| Formula | Space group | System | Functional | Remark | Result |
|---|---|---|---|---|---|
| (CH3)3CNH2* → CH3C(CH2)(CH3)NH2* + H* on Mo(110) precovered with 10.7 F/nm² | - | supercell area of 1.12 nm² | harmonic transition-state theory on optB88-vdW//rev-vdW-DF2 | the same calculation in rev-vdW-DF2 missed its lab check on clean surfaces' barriers; the layer rearranges into a higher form than its reference, and a lower one may exist; the layer has a lower arrangement that the search missed; may be too fast, as any rise to the separated fragments isn't counted | log10 of the forward rate coefficient in s⁻¹ at 200 °C 2.2; log10 of the forward rate coefficient in s⁻¹ at 300 °C 3.9; log10 of the forward rate coefficient in s⁻¹ at 400 °C 5.1 |
| HfZrO4 | Pc | Al on Hf's site next to W on Hf's site, polar orthorhombic phase, Hf and Zr in alternate (001) planes, charge -1, spin 1, about C1 symmetry, nucleus: Al with 6 O at 1.89 to 2.13 Å, part of the defect, 3.72 Å from the atom with the most spin | r2SCAN on HSE06 geometries | - | quadrupole coupling constant CQ(²⁷Al) 2.30 MHz; Voronoi spin population of the atom 0.003 electrons |
| wurtzite ZnO with 8.33% Cd on the cation sublattice | - | (0001) film, -2% epitaxial strain, one Zn44Cd4O48 SQS supercell | r2SCAN+rVV10 | not checked against measurements | unit-cell edge length a 3.191 Å; cell length c 5.346 Å |
| Si0.5Ge0.5(100)-(2×1) with the dangling bond of every dimer atom saturated by one Cl | - | C atom (in C4H10Al; bonded to 3 H and C; one of 2 alike) of reacted AlEt3 (split into C4H10AlCl (with Cl from the slab, with no bond to the surface) and C2H5 (on Si)), surface coverage 0.82 nm⁻² | PBEsol ΔSCF on r2SCAN+rVV10 geometries | its lab check passed, but had no case like this; one random arrangement of the alloy; other products may be lower | binding energy Eb of the carbon 1s level with respect to the vacuum level of the surface without adsorbates (calibrated to one measured line) 289.18 eV |
| a-HfO2 on a-In3GaZn2O8 | - | In atom (bonded to 5 O at 2.05 to 2.32 Å; 2.2 Å from the defect's centre; 3.8 Å into the amorphous In3GaZn2O8 from the interface) at an O vacancy with added 2 H (charge +4; 2.1 Å into the amorphous In3GaZn2O8 from the interface) in a stack | r2SCAN ΔSCF on HSE06 geometries | atoms' shifts narrowly missed their lab check; one small model of the interface; includes a wider rearrangement of the stack; the passivant doesn't stay bonded at the defect | ΔBE(In 3d) vs. the interior mean of defect-free amorphous In3GaZn2O8 1.35 eV |
| amorphous InGaZnO4 surface carrying 6.9 × 10¹⁴ OH/cm² | - | band of the Ga-O stretch of OH bonded to Ga (one mode per cell) at the reacting site after the step O-H* + O-ZnEt* → (O)2Zn* + C2H6 (earlier: ZnEt2 binds at O-H and loses Et as C2H6), 1.2 nm² surface cell | DFT-PBEsol | one small patch, and a learned potential made the glass; the product may have lower forms | avg. bond length (stretching bonds) 1.827 Å |
| Si(100)-(2×1):F with F–Si–Si–F dimers | - | N atom (bonded to 2 C and Ta, and to Si of the surface) of intact adsorbed Ta(NMe2)5, surface coverage 0.85 nm⁻² | HSE06 ΔSCF on r2SCAN+rVV10 geometries | not checked against measurements; at best metastable, as a reacted form is lower | N 1s binding energy shift with respect to N bonded to 2 C and Ta in gaseous pentakis(dimethylamido)tantalum, average of 5 such atoms 2.29 eV |
| gas-phase dissociative ionization e⁻ + SeMe(OtBu) → SeMe⁺ + OtBu + 2 e⁻ | - | - | r2SCAN-D4//ωB97X-D3(BJ) | not checked against measurements | minimum energy thermochemically required for the reaction at 0 K 10.95 eV |
| Ni at the Mo/TiN coincidence phase boundary, (110) plane of Mo against the N-terminated (111) plane of TiN | - | solute coverage 1 atom per 0.98 nm², 14:13 coincidence cell, 0.8° rotation, TiN strained 0.2% and -2.7% | DFT-r2SCAN | not checked against measurements; an idealized interface, with no sites tried inside the TiN | ΔE_seg for the most stable segregation site, bulk Mo substitutional reference (negative = attractive) -0.58 eV |
| CH2C(C)CH* → CH2CC* + CH* on Al/Ru-terminated RuAl(110) | - | - | r2SCAN+rVV10//rev-vdW-DF2 | not checked against measurements; the slab's lower magnetic state isn't used | reaction energy at infinite separation of the adsorbed species -0.57 eV |
| AlN(0001), with three F for every four top Al atoms | - | surface Al atom (bonded to F and 3 N; 1.7 Å below the adsorbate-free surface's top heavy atom; one of 2 alike) beside reacted GaMe3 (split into C2H6Ga (on Al and F) and CH3 (on Al)), coverage 1.00 per nm² | HSE06 ΔSCF on r2SCAN+rVV10 geometries | its lab check passed, but had no case like this; the slab has an unscreened polarization field; the slab's own field lowers the top's lines by roughly 0.55 eV against the substrate's; its calibration, in a metal, may not carry over; other products may be lower | binding energy Eb of the aluminum 2p3/2 level with respect to the vacuum level of the surface without adsorbates (calibrated to one measured line) 79.54 eV |
| 2H-MoSe2 (P63/mmc) with F on 6.25% of the Se sites (2.0×10²¹ cm⁻³) | - | bulk layered crystal, periodic array of neutral dopants, at the undoped r2SCAN+rVV10 lattice, site symmetry m, no spin-orbit coupling | r2SCAN on r2SCAN+rVV10 geometries | not checked against measurements; another form is close in energy, and other methods may prefer it | shift on doping of the fourth-lowest level into which the conduction band edge splits (majority spin) 0.106 eV; spectral weight of the fourth-lowest level into which the conduction band edge splits (majority spin) 17 %; shift on doping of the fifth-lowest level into which the conduction band edge splits (majority spin) 0.219 eV; spectral weight of the fifth-lowest level into which the conduction band edge splits (majority spin) 21 % |